First-principles data

optB86b-vdW predicts that MoTi3C2Si2 [Pmm2] has a density of states within about 0.2 eV of the Fermi energy of 0.577 states/eV per atom. r2SCAN+SOC predicts that MgCu4S3Te2 [R3m, #160] (remark: doubtful: it includes the strain energy of another functional's geometry) has a formation energy of -0.29 eV atom⁻¹.